DFT results

## Zn2Cd2S3Se (Amm2)
MACE-MPA-0 (machine-learned potential) results
max. Γ phonon freq. (computed cell): 284.6 cm-1
mixing enthalpy with respect to Amm2 Zn4S3Se and Amm2 Cd4S3Se: 14.39 meV per atom

## hexagonal rhenium diboride (P63/mmc), S on the B site (S_B), 1 in 16
DFT (r2SCAN) results
substitution energy E_sub: 3.20 eV